Calculated properties

HSE gives the Si_2O≡Si• center near the interface in model 2 of HfO2/SiO2 on Si(001) (0.5 Å into the Si from interface 1, the upper (001) face of Si against SiO2, total charge 0, reaction: Si• + HF → Si-F + H) (remark: one path at one site in one model; the released atom ends up bonded, not free; an end point may not be fully relaxed; the reactants have a lower arrangement; not checked against measurements) an initial-state energy on the reaction path, measured from the bare neutral dangling bond and isolated HF of -0.19 eV.
RPBE predicts that near-interface Ge dangling bond (back bonds: 2 Ge, 1 O) in GeO2 on Ge(001) (0.9 Å into the Ge from interface 1, total charge 0, reaction: Ge• + HF → Ge-F + H) (remark: one path at one site in one model; an end point may not be fully relaxed; the path dips below its start; not checked against measurements) has an initial-state energy on the reaction path, measured from the bare neutral dangling bond and isolated HF of 0.47 eV.
r²SCAN predicts that a dangling bond on a Ge atom bound to three Si atoms in the vicinity of the unstrained Si0.75Ge0.25(001)–SiO2 interface (0.5 Å into the Si0.75Ge0.25 from interface 2, total charge 0, reaction: Ge• + HF → Ge-F + H) (remark: one path at one site in one model; not checked against measurements) has an initial-state energy on the reaction path, measured from the bare neutral dangling bond and isolated HF of -0.27 eV, an energy of the transition state with respect to the neutral dangling bond plus free HF of 1.66 eV, an energy of the reaction-path end point relative to the neutral dangling bond and HF at infinite separation of 1.29 eV and a reaction energy at infinite separation of reactants and products of 1.34 eV.